When an O atom (neighbours Ga at 1.91 Å (which has 4 O), Zn at 1.95 Å (4 O), In at 2.17 Å (5 O)) in low-density a-InGaZnO₄ (ρ = 5.24 g/cm³) (defect-free, melt-quenched sample 1) is calculated with r2SCAN ΔSCF (remark: not checked against measurements; a learned potential made the glass), the ΔBE(O 1s) relative to the O mean in the defect-free film is 0.33 eV.